Within rev-vdW-DF2, CCHCHCCHC adsorbed on Ru(0001) precovered with 9.8 O per nm² (1.02 nm² cell) is found to have a shortest bond from adsorbate C to surface Ru of 1.98 Å, a longest C-C bond length within the adsorbate of 1.46 Å and a longest C-H bond length within the adsorbate of 1.10 Å.